DFT results

When the (001) surface of Rh4InSe8 (F-43m) (15.8 Å film) is calculated with r²SCAN, the average nearest-neighbor distance is 2.464 Å, the slab thickness between the outermost nuclei is 13.68 Å and the minimum atomic pair distance r_min is 2.347 Å.
We ran r²SCAN+rVV10 on a freestanding sheet of TaMoS2Te2 (Pm, No. 6) (3 layers thick) and found that its average nearest-neighbor distance is 2.528 Å, its thickness between the outermost atoms is 16.92 Å and its mean layer spacing is 6.780 Å.
We ran HSE06 on a (100) slab of Zn5S2Te3 (I-4m2, No. 119) (d_slab = 4.1 Å) and found that its average nearest-neighbor distance is 2.420 Å, its slab thickness between the outermost nuclei is 3.921 Å and its minimum atomic pair distance r_min is 2.244 Å.
When a (311) slab of L12 TaIr3 (d_slab = 7.0 Å) is calculated with r²SCAN, the average nearest-neighbor distance is 2.627 Å, the slab thickness between the outermost nuclei is 5.612 Å and the minimum atomic pair distance r_min is 2.597 Å.
We ran PBEsol on a (110) slab of IrNi4Zn5 (P4/mmm, No. 123) (d_slab = 8.3 Å) and found that its average nearest-neighbor distance is 2.468 Å, its slab thickness between the outermost nuclei is 6.680 Å and its minimum atomic pair distance r_min is 2.424 Å.
When the (10-11) surface of Nb10Ge7 (P-31m) (8.4 Å film) is calculated with r²SCAN, the average nearest-neighbor distance is 2.618 Å, the slab thickness between the outermost nuclei is 7.474 Å and the minimum atomic pair distance r_min is 2.538 Å.
When a (0001) slab of magnesium boron nitride (P63/m, No. 176) (d_slab = 6.7 Å) is calculated with HSE06, the average nearest-neighbor distance is 1.747 Å, the slab thickness between the outermost nuclei is 4.755 Å and the minimum atomic pair distance r_min is 1.502 Å.
When a (110) slab of Zr3Te (P4/mmm, No. 123) (d_slab = 7.8 Å) is calculated with r²SCAN, the average nearest-neighbor distance is 3.027 Å, the slab thickness between the outermost nuclei is 5.729 Å and the minimum atomic pair distance r_min is 2.955 Å.
We ran r²SCAN on the (110) surface of RhPtPd2Ga2 (Pmc21) (10.8 Å film) and found that its average nearest-neighbor distance is 2.490 Å, its slab thickness between the outermost nuclei is 9.559 Å and its minimum atomic pair distance r_min is 2.426 Å.
When a (101) slab of Sc3Pt2In (P4/mmm, No. 123) (d_slab = 9.4 Å) is calculated with r²SCAN, the average nearest-neighbor distance is 2.746 Å, the slab thickness between the outermost nuclei is 7.987 Å and the minimum atomic pair distance r_min is 2.614 Å.
When the (001) surface of LiScF4 (I41/a) (7.5 Å film) is calculated with HSE06, the average nearest-neighbor distance is 1.923 Å, the slab thickness between the outermost nuclei is 6.885 Å and the minimum atomic pair distance r_min is 1.873 Å.
When the (110) surface of TiAu2Al (Fm-3m) (4.5 Å film) is calculated with r²SCAN, the average nearest-neighbor distance is 2.676 Å, the slab thickness between the outermost nuclei is 2.538 Å and the minimum atomic pair distance r_min is 2.632 Å.